Calculated properties

compound, symmetry, functional, R at λ = 450 nm [%], R at λ = 550 nm [%], R at λ = 633 nm [%], R at λ = 650 nm [%]
Mg2Cu2Ga, Immm, r2SCAN, 59, 55, 73, 75